Simulation summary

Y₂ZrSb₃(100) [No. 139], 8.5 Å film
functional: HSE06 hybrid DFT
vacuum work function: 3.84 eV

RhPdNiAl [F-43m], (110) surface, 6.3 Å film
functional: r2SCAN meta-GGA
vacuum work function: 4.75 eV

Mg₃Au₂Ag₂(0001) [No. 166], 13.4 Å film
functional: r2SCAN meta-GGA
remark: doubtful
vacuum work function: 3.78 eV

AuSn₃Sb(001) [No. 14], 5.9 Å film
functional: BEEF-vdW
vacuum work function: 4.28 eV

MgLaSn(100) [No. 129], 13.8 Å film
functional: GGA-PBEsol
vacuum work function: 3.45 eV

LaPd4Sn2 [P42/mnm], (100) surface, 8.0 Å film
functional: HSE06 hybrid DFT
vacuum work function: 3.77 eV

Fe₂CoPtB₂(110) [No. 42], 5.5 Å film
functional: HSE06 hybrid DFT
remark: doubtful
vacuum work function: 4.36 eV

Ni₂AuGa, (100)-oriented film, about 9 Å thick (on the ordered crystal's own axes), with Co for the outermost Ni
functional: GGA-PBEsol
vacuum work function: 4.43 eV

RuIr₂Si₂(112̄0) [No. 164], 11.9 Å film
functional: GGA-PBEsol
vacuum work function: 5.00 eV

FePbO₃ [No. 148], isolated sheet, 1 layer
functional: r²SCAN+rVV10
vacuum work function: 3.99 eV

RhNi₃(111) [No. 221], 8.2 Å film
functional: GGA-PBEsol
vacuum work function: 5.23 eV

HfTa₂TiSe₈, Br atom occupying a Se lattice site (Br_Se) (site 1 of 8) in a sheet, 1 in 32
functional: GGA-PBEsol
vacuum work function: 5.08 eV

IrZn₂Ge(0001) [No. 194], 12.3 Å film
functional: r²SCAN+rVV10
vacuum work function: 3.94 eV

NiCuAl₂(110) [No. 225], 8.2 Å film
functional: DFT-LDA
vacuum work function: 4.90 eV

LaSc₂Al₃, (110)-oriented film, about 12 Å thick (on the ordered crystal's own axes), with Ga for the outermost Al
functional: r2SCAN meta-GGA
vacuum work function: 3.32 eV

rammelsbergite (NiAs2) [Pnnm], (100) surface, 11.8 Å film
functional: GGA-PBEsol
vacuum work function: 4.78 eV

RuIr₂Co, (100)-oriented film, about 8 Å thick ({110} on the underlying tetragonal axes)
functional: DFT-LDA
remark: doubtful
vacuum work function: 5.14 eV

TaNb₂Mo₃(110) [No. 123], 9.0 Å film
functional: HSE06 hybrid DFT
vacuum work function: 4.55 eV

Mg₂Sc₂Ag₃(0001) [No. 166], 14.2 Å film
functional: GGA-PBEsol
vacuum work function: 3.69 eV

ZrTiPd [P4/mmm], (110) surface, 9.0 Å film
functional: r²SCAN+D3(BJ)-ATM
vacuum work function: 3.82 eV

Ba₂UCuO₆(100) [No. 87], 8.5 Å film
functional: HSE06 hybrid DFT
remark: doubtful
vacuum work function: 4.91 eV

Ti₂NbZn₃(110) [No. 123], 4.0 Å film
functional: HSE06 hybrid DFT
vacuum work function: 3.83 eV

ReO₃(101̄0) [No. 191], 9.3 Å film
functional: r2SCAN meta-GGA
vacuum work function: 6.70 eV
observed: ReO3 (Pm-3m): work function = 6.75 eV (polycrystalline thin film)

Hf₂TiN(010) [No. 71], 6.1 Å film
functional: r²SCAN+SOC
vacuum work function: 3.37 eV

NbCoAl(010) [No. 62], 7.7 Å film
functional: HSEsol
vacuum work function: 4.73 eV

FeZn₂(110) [No. 139], 3.6 Å film
functional: r2SCAN meta-GGA
vacuum work function: 4.19 eV

Sr₂Ga₂Ge(010) [No. 12], 8.4 Å film
functional: GGA-PBEsol
vacuum work function: 3.38 eV

Ba₃Pd₂Cu₂(010) [No. 12], 10.9 Å film
functional: HSE06 hybrid DFT
vacuum work function: 2.53 eV

TiTaO₄(010) [No. 13], 5.6 Å film
functional: GGA-PBEsol
vacuum work function: 3.88 eV

Sc4RhNi2 [R-3m], (0001) surface, 21.6 Å film
functional: vdW-DF-cx
vacuum work function: 2.73 eV

Mg₄La₂PtCu(010) [No. 38], 8.7 Å film
functional: mBEEF
vacuum work function: 3.30 eV

SrNiGe₂(100) [No. 65], 10.3 Å film
functional: HSE06 hybrid DFT
vacuum work function: 3.56 eV